Simulation summary

Formula & Symmetry & Method & Heat of formation [eV atom⁻¹] \\
\hline
triclinic C15H13Cl2NO2 & P-1, #2 & r2SCAN+rVV10 & -0.17 \\
cubic SrCu3Zr4O12 & Im-3, #204 & r²SCAN & -2.75 \\
orthorhombic Cu5Zn & Amm2, #38 & r²SCAN & -0.04 \\
hexagonal NaTlTe2 & P-6m2, #187 & r2SCAN+rVV10 & -0.51 \\